DFT results

| compound | space group | case | functional | remark | result |
|---|---|---|---|---|---|
| LuScTe2BrCl | Pmm2, orthorhombic | +3% biaxial strain in the (001) plane | PET-OMAD-S+D3(BJ) (machine-learned potential) | without LO-TO splitting | highest Γ-point phonon frequency 269 cm-1 |
| BaCa2Zn2 | Cmmm | - | PBEsol | - | volume per atom 31.8 Å³/atom |